Task: estimate the r²SCAN result for tetragonal gadolinium fluorosulfide (GdSF) [P4/nmm] (at a temperature of 600 K).
Answer: median mean free path of heat carriers 10 nm, median group velocity vg of the heat carriers 2.6 km s⁻¹ and median lifetime of the phonons responsible for heat conduction 3.5 ps